Simulation summary

Calculations on near-interface oxygen vacancy in a-Al₂O₃/a-InGa₃Zn₂O₈ (4.0 Å deep in the a-Al₂O₃ layer measured from interface 2, bonded to 3 Al) with HSE06 (remark: one site in one model; a metastable level; this method missed its lab check) yield a transition level above valence band of amorphous InGa3Zn2O8 (+1/0) of 2.79 eV, a transition level below conduction band of amorphous InGa3Zn2O8 (+1/0) of 0.07 eV, a transition level above valence band of amorphous Al2O3 (+1/0) of 2.48 eV and a transition level below conduction band of amorphous Al2O3 (+1/0) of 2.96 eV.